V<sub>2</sub>Li<sub>4</sub>O<sub>5</sub> in C2/m | r2SCAN | largest atomic moment 1.44 μB | magnetisation 0.00 T | lead of parallel spins over the best other order -50 meV per magnetic atom
NpTe<sub>2</sub> in P4/nmm | r2SCAN | largest atomic moment 3.89 μB | size of the spin polarisation at Fermi level 24 %
PbAu<sub>2</sub>Pa in Fm-3m | r2SCAN | largest atomic moment 1.00 μB | magnetisation 0.00 T | size of the spin polarisation at Fermi level 0.0 % | lead of parallel spins over the best other order -62 meV per magnetic atom
Ru2WZrP2 in P2_1/m, No. 11 | r2SCAN (remark: the magnetic order is undecided) | largest atomic moment 0.26 μB | magnetisation 0.05 T | size of the spin polarisation at Fermi level 20 % | lead of parallel spins over the best other order 1 meV per magnetic atom